| Formula | Case | Functional | Result |
|---|---|---|---|
| first intermediate in the aqueous cleavage of the B-O bond of B(OH)2-OSi(OH)3 (a cluster model of borosilicate glass) by water (helped by NH4⁺) | 3 further explicit waters, etchant at 1 mol/L, associative path; at this point: adduct | ωB97M-V/SMD//B3LYP-D4 | Wiberg index of the scissile B–O bond to the leaving group 0.80; intrinsic atomic orbital (IAO) charge on the B center 0.89 e; IAO charge on the leaving O -0.90 e |
| first transition state in the aqueous cleavage of the B-O bond of [B(OH)2F-OSiH3]⁻ (a cluster model of borosilicate glass) by acid hydrolysis with H3O⁺ | 3 further explicit waters, etchant at 1 mol/L, dissociative path; at this point: B-O breaks | ωB97M-V/SMD//B3LYP-D4 | Wiberg index of the scissile B–O bond to the leaving group 0.28; intrinsic atomic orbital (IAO) charge on the B center 0.99 e; IAO charge on the leaving O -0.83 e |
| aqueous [B(OH)2F-OSiH3]⁻ | before any attack on the bond shown by the dash | ωB97M-V/SMD//B3LYP-D4 | Wiberg index of the scissile B–O bond to the leaving group 0.75; intrinsic atomic orbital (IAO) charge on the B center 0.94 e; IAO charge on the leaving O -0.94 e; ε_HOMO -10.067 eV; LUMO energy (may be a diffuse state) 0.826 eV |
| second intermediate in the aqueous cleavage of the B-O bond of BF2-OSi(OH)3 (a cluster model of borosilicate glass) by acid hydrolysis with H3O⁺ | 3 further explicit waters, etchant at 1 mol/L, associative path; at this point: adduct | ωB97M-V/SMD//B3LYP-D4 | Wiberg index of the scissile B–O bond to the leaving group 0.62; intrinsic atomic orbital (IAO) charge on the B center 1.07 e; IAO charge on the leaving O -0.77 e |